DFT results

1. 4H-SiC (space group P63mc), S on C's site, 4H polytype, charge +1, spin 1/2, on the hexagonal site of C, about Cs symmetry, nucleus: Si with 4 C at 1.88 to 1.89 Å, 2.71 Å from the atom with the most spin, mean of 2 alike: r²SCAN on HSE06 geometries (remark: rough, as it's sensitive to the k-mesh; the isotropic part lacks core polarization) Si-29 contact hyperfine constant -17.6 MHz, ²⁹Si dipolar hyperfine coupling T (A∥ = a_iso + 2T) -1.38 MHz